Crystal & Case & Method & Remark & Thermodynamic threshold (T = 0 K) [eV] \\
\hline
the gas-phase dissociative ionization e⁻ + SOBr → SBr + O⁺ + 2 e⁻ & - & PBE0-D3(BJ)//ωB97X-D3(BJ) & not checked against measurements & 18.51 \\
gas-phase DEA reaction WF(NH2) + e⁻ → W(NH2)⁻ + F & - & B2GP-PLYP-D3(BJ)//ωB97X-D3(BJ) & not checked against measurements; a ground state's spin is unsure & 5.67 \\
reaction MoCl5(AsH3)(g) + e⁻ → MoCl5⁻(g) + AsH3(g) & - & r²SCAN-D4//ωB97X-D3(BJ) & not checked against measurements & -3.54 \\
SnF + O⁺ + 2e⁻ channel in the electron ionization of gas-phase SnOF & - & CCSD(T)//ωB97X-D3(BJ) & not checked against measurements & 16.90 \\
gas-phase DI channel e⁻ + VOCl2 → 2e⁻ + VOCl⁺ + Cl & - & B2GP-PLYP-D3(BJ)//ωB97X-D3(BJ) & not checked against measurements & 12.82 \\
OH⁻ + SeO(OH) fragmentation channel in DEA to gaseous SeO(OH)2 & - & ωB97M-V//ωB97X-D3(BJ) & not checked against measurements & 1.13 \\
ionizing electron–Ge(SiH3)4 collision in the gas phase that yields the Ge(SiH3)3 cation, a neutral SiH3 fragment and 2 free electrons & - & PBE0-D3(BJ)//ωB97X-D3(BJ) & not checked against measurements & 10.02 \\
SiH3⁻ + Sn(SiH3)2 fragmentation channel in DEA to gaseous Sn(SiH3)3 & - & r²SCAN-D4//ωB97X-D3(BJ) & not checked against measurements & 0.71 \\
dissociative electron capture by gaseous SiHFClI to give SiHFCl + I⁻ & - & ωB97M-V//ωB97X-D3(BJ) & not checked against measurements & 0.31 \\
gas-phase dissociative electron attachment e⁻ + MgCp(SMe) → Mg(SMe)⁻ + Cp & - & B2GP-PLYP-D3(BJ)//ωB97X-D3(BJ) & not checked against measurements & 2.26 \\
the gas-phase ion-pair formation e⁻ + InCl2(Me-amd) → InCl(Me-amd)⁺ + Cl⁻ + e⁻ & Me-amd: N,N'-dimethylacetamidinato & B2GP-PLYP-D3(BJ)//ωB97X-D3(BJ) & not checked against measurements & 6.86 \\
gas-phase dissociative ionization e⁻ + SiMe3(O2CH) → SiMe3 + O2CH⁺ (rearranged) + 2 e⁻ & - & ωB97M-V//ωB97X-D3(BJ) & not checked against measurements & 12.95 \\
the gas-phase dissociative ionization e⁻ + OsCl → Os + Cl⁺ + 2 e⁻ & - & PBE0-D3(BJ)//ωB97X-D3(BJ) & not checked against measurements; includes a large, rough spin-orbit shift & 16.70 \\
gas-phase dissociative electron attachment e⁻ + TiEtCl3 → TiCl3 + C2H5⁻ & - & ωB97M-V//ωB97X-D3(BJ) & not checked against measurements & 2.23 \\
gas-phase DEA reaction MoO(NH2)2 + e⁻ → Mo(NH2)2⁻ + O & - & ωB97M-V//ωB97X-D3(BJ) & not checked against measurements; a ground state's spin is unsure & 5.98 \\
the gas-phase dissociative ionization e⁻ + InHMe → InH⁺ + CH3 + 2 e⁻ & - & B2GP-PLYP-D3(BJ)//ωB97X-D3(BJ) & not checked against measurements & 9.00 \\